GGA-PBEsol run on hydroxylated alpha-Al2O3 (0001) carrying 15.3 × 10¹⁴ bridging OH/cm², band of the O-H stretch of hydrogen-bonded OH bonded to two Al and Zn (the lower in wavenumber of 2 such; one mode per cell) at the reacting site after the step O-SiMe3* + ZnEt2 → O-ZnEt* + SiMe3Et (earlier: SiMe3(NMe2) binds at O-H and loses NMe2 as HNMe2), simulation cell of 1.4 nm² (remark: such values missed their lab check in r2SCAN+rVV10; another conformer than in r2SCAN+rVV10; the product may have lower forms) finished: harmonic frequency = 3325 cm-1
HSE run on interstitial O near the interface of orthorhombic Hf0.5Zr0.5O2(100) on amorphous SiO2, 4.8 Å into the amorphous SiO2 from interface 1, bonded to 2 Si at charge 0, bonded to 2 Si at charge -2 (remark: one site in one model; a metastable level; the defect moves or rebonds away from this site; its depth differs with its charge; this method missed its lab check; includes rebonding) finished: mass-weighted atomic displacement on charge capture or emission, ΔQ (0/-1) = 19.8 amu^½ Å
r2SCAN+rVV10 run on α-cristobalite SiO2(101) with 4.9 single silanols per nm², band of the twist of CH2 bonded to C and N (2 modes per cell) at the reacting site after the step O-H* + SiMe3(NEt2) → O-SiMe2(NEt2)* + CH4, 1.6 nm² cell (remark: not checked against measurements; the product may have lower forms) finished: absolute IR intensity A per cell (E-field perpendicular to the surface) = 5.4 km/mol
r²SCAN run on GaN [P63mc], Mn on Ga's site at the perfect basal screw dislocation, Burgers vector 1/3⟨11-20⟩, line along ⟨11-20⟩, core structure: shuffle set, in the middle of a six-membered ring, one defect per 12.7 Å of line finished: shortest interatomic distance from Mn in the bulk crystal (charge state 0) = 1.91 angstrom, q_Löwdin(Mn), bulk, defect charge 0 = 1.42 e, local magnetic moment of Mn in the bulk host, charge state 0 (Hirshfeld partitioning) = 3.55 Bohr magnetons, bulk defect relaxation volume (q = 0) = 1.3 Å3
HISS run on wurtzite BeO, beryllium vacancy, spin magnetic moments of 3 and 2 μB in charge states +1 and 0, respectively (remark: this method missed its lab check) finished: charge-state transition level (+/0) referenced to the VBM = 1.65 eV, charge-state transition level (+/0) under the CBM = 9.19 eV
ωB97X-D3(BJ) run on gas-phase reaction of CoH(PF3)3 with H2 giving the oxidative-addition product CoH3(PF3)3 finished: relative entropy ΔS of the singlet TS in step 2 of 2 at 298 K and 1 bar (separated reactants as zero) = -122.3 J/(mol K), zero-point vibrational energy (ZPVE) of the transition state relative to the separated reactants for singlet step 2 of 2 = 13.0 kJ mol⁻¹
r²SCAN run on C-type Y2O3, complex of an oxygen vacancy and substitutional hafnium on the yttrium site, defect charge -1, Y site with CN = 6, host d(Y–O) = 2.25–2.33 Å (remark: such values missed their lab check) finished: O 1s XPS binding energy shift from the pristine host (initial-state approximation, one atom 6.5 Å away from the defect center) = -0.35 eV
GGA-PBEsol run on a single Os adatom on Rh(110) (remark: functionals disagree on its spin) finished: adatom–Rh bond length (shortest) at the most stable site = 2.45 angstrom, vertical distance above the outermost atom of the clean surface, at the minimum-energy site = 1.15 angstrom, Bader charge at the preferred adsorption site = 0.04 e, size of the adatom's Hirshfeld spin moment at its lowest-energy binding site = 0.00 Bohr magnetons
DD-PBE0 on HSE06 geometries run on cubic BN [F-43m], complex of substitutional oxygen on the nitrogen site and substitutional carbon on the boron site, spin-1/2 center with charge -1, near-Cs symmetry finished: net unpaired spin on all boron atoms combined = 0.10 electrons, net unpaired spin on all carbon atoms combined = 0.66 electrons, net unpaired spin on all nitrogen atoms combined = 0.18 electrons, net unpaired spin on all oxygen atoms combined = 0.06 electrons
r2SCAN+rVV10 with HSE06 band edges run on tellurobismuthite (Bi2Te3), substitutional tantalum on the bismuth site (remark: a charge may not be stable; such peaks were too low in GaN; this method missed its lab check on levels) finished: luminescence band maximum for radiative capture of a hole by the defect with charge +1 = 0.48 eV
r2SCAN ΔSCF on r2SCAN+rVV10 geometries run on clean Ru(0001) surface, Cl atom (bonded to Nb, and to Ru of the surface; one of 2 alike) of intact adsorbed NbCl5, adsorbate coverage of 0.99 per nm² (remark: not checked against measurements) finished: ΔE_B(Cl 2p3/2) + Φ(adsorbate-free surface), relative to the average over 5 Cl bonded to Nb in gaseous NbCl5 = -1.99 eV, initial-state part of the Cl 2p3/2 shift (relative to Cl bonded to Nb in gaseous NbCl5, a mean over 5 such atoms, after adding the adsorbate-free surface's work function) = 0.42 eV, final-state (screening) part of the Cl 2p3/2 shift (relative to Cl bonded to Nb in gaseous NbCl5, a mean over 5 such atoms, after adding the adsorbate-free surface's work function) = -2.41 eV
r2SCAN+rVV10 on rev-vdW-DF2 geometries run on bare RuAl(110), ordered monolayer of the alkyne C12H5F17 (R-C≡CH → RCC* + ½ H2, R = 1H,1H,2H,2H-perfluorodecyl), 3.19 molecules per nm², 2 per cell (remark: not checked against measurements; r2SCAN+rVV10's magnetism here may be an artefact) finished: monolayer formation energy per molecule from the uncoated substrate and the vapor (negative values favorable) = -3.24 eV, work function of the bare surface = 4.81 eV
PBEsol with spin–orbit coupling + Landauer transport run on asymmetric coincidence boundary in fcc Ir (Σ27, 35.4°, (1 -4 1)∥(-11 -4 5)) with an C interstitial, number 18 of 148 candidate sites, most stable first, ranked by a machine-learned force field, solute areal density 1.06 nm⁻² (remark: the same calculation in r2SCAN missed its lab check on pure metals' clean boundaries) finished: ΔRA relative to the clean boundary = 0.008 fΩ m², specific resistance (resistance × area) = 0.657 fΩ m², mean electron reflectance with the (1 -4 1) grain as the incident side = 56.1 %, mean electron reflectance with the (-11 -4 5) grain as the incident side = 55.8 %, area-normalised Landauer conductance, G/A = 0.8515 ×10¹⁵ S/m²
r²SCAN run on CdTe, substitutional yttrium on the cadmium site, charge +1, atom: Te with 3 Cd at 2.89 Å and 1 Y at 2.95 Å, 3.0 Å from the defect finished: QTAIM atomic charge of Te in the ground state = -0.84 e, shift in the QTAIM atomic charge of Te from its value in the defect-free crystal = -0.24 e
rev-vdW-DF2 + harmonic transition-state theory run on inward diffusive transport of O at the mixed Al–Rh termination of RhAl(110), 1.3 O nm⁻², initial state: lowest-energy site ≤ 2.15 Å deep, final state: lowest-energy site 2.15–4.3 Å deep (remark: not checked against measurements) finished: log10 k (k in s⁻¹) at 200 °C = 8.6, log10 k (k in s⁻¹) at 300 °C = 9.3, log10 k (k in s⁻¹) at 400 °C = 9.8
HSE06-D3(BJ)//r2SCAN+rVV10 with a ωB97M-V cluster correction run on otherwise H-saturated Ge(110), reaction Si3H8(g) → Si3H7* + H* (dissociative adsorption) at two bonded surface atoms (bare Ge and bare Ge), surface supercell of 1.36 nm² (remark: r2SCAN+rVV10 missed its lab check on barriers; a lower path may exist) finished: E_a (relative to the adsorbed state) = 1.04 eV, ΔE‡ measured from the infinitely separated reactants = 0.38 eV, activation energy for the back reaction = 2.35 eV, overall reaction barrier, maximum energy rise from any state to a subsequent state = 1.04 eV
DD-r2SCAN run on orthorhombic Si2N2O [Cmc2_1], oxygen antisite on the nitrogen site, spin-polarized, total moment 1 μB at charge state 0 and 0 μB at charge state -1, not the lowest-energy structure but a metastable one at charge state -1 (remark: one charge is never the lowest (negative U)) finished: charge-state transition level (0/-) referenced to the VBM = 5.52 eV, charge-state transition level (0/-) under the CBM = 2.52 eV
RPBE//rev-vdW-DF2 run on adsorbed CHC(CH)N on Co/Si-terminated CoSi2(110) (remark: the same calculation in rev-vdW-DF2 missed its lab check) finished: energy of formation from CH4(g), NH3(g) and H2(g) = 4.53 eV
GGA-PBEsol run on perovskite SrTiO3 with 1 Nd for Sr and 1 Al for Ti in 8 formula units, one quasi-random cell, stress-free, space group P1, pseudocubic axes a ≤ b ≤ c (remark: not checked against measurements) finished: unit cell parameter a = 3.859 angstrom, lattice parameter b = 3.877 angstrom, lattice parameter c = 3.878 angstrom, volume per formula unit = 58.03 Å3, average cation–anion–cation bond angle between linked octahedra = 168.6 deg, maximum deviation of the cell angles from 90° = 0.2 deg
RPBE//r2SCAN+rVV10 run on ZnF2(110), reaction Zn(PMe3)* + PMe3(g) → Zn(PMe3)2* at a top Zn atom (originally bonded to 5 F), 1.65 nm² cell (remark: not checked against measurements; a state may be metastable) finished: reaction energy of the ligand's uptake = 0.00 eV
HISS run on V_O with added S near the a-SiO2/a-InGaZnO4 interface (model 2), 1.3 Å deep in a-InGaZnO4, measured from interface 2 (remark: one site in one model; a lower structure may be missing; the passivant doesn't stay bonded at the defect; an unsure charge correction; its depth differs with its charge; not checked against measurements) finished: passivation reaction energy with bulk orthorhombic S8 as atom reservoir (exothermic if negative), Fermi level at midgap of amorphous InGaZnO4 = -2.05 eV, H2S passivation energy with H2 as by-product, negative when exothermic, Fermi level mid-gap in amorphous InGaZnO4 = -1.56 eV
r²SCAN run on OsAl [Pm-3m], Rh migration by the vacancy mechanism, on Al's site, paired with a vacancy of Al, rich limits set by the pure elements or spontaneous vacancies, ignoring other compounds (remark: this method missed its lab check; a lower, disordered structure isn't counted; an upper bound; diffusion in real samples may be far faster) finished: activation energy of diffusion with equilibrium vacancies, Os-rich = 5.98 eV, activation energy of diffusion with equilibrium vacancies, Al-rich = 6.87 eV
r2SCAN with semicore states run on amorphous Ga-Zn-O with Ga:Zn = 2:1, Zn atom (bonded to 4 O at 1.91 to 2.11 Å), quenched structure 7, no defects (remark: such values missed their lab check; a learned potential made the glass) finished: C_Q(⁶⁷Zn) = 35.8 MHz
ωB97X-D3(BJ) run on gaseous NiH(SiCl3)(CO)3 finished: electric dipole magnitude = 2.72 D